DFT results

When NiTe7O15 (space group P1) is calculated with HSE06+D3, the calculated energy band gap is 2.3 eV.
When Ca2PbTe3 (space group Immm) is calculated with r²SCAN+rVV10, the average volume per atom is 33 A^3/atom.
When Al3O4 (space group C2/m) is calculated with DFT (r2SCAN), the E_form is -3.1 eV/atom.
When ludwigite-type NiCoFeO2(BO3) is calculated with r²SCAN+U (remark: the magnetic order is undecided), the magnetic moment per atom is 0.3 μ_B/atom.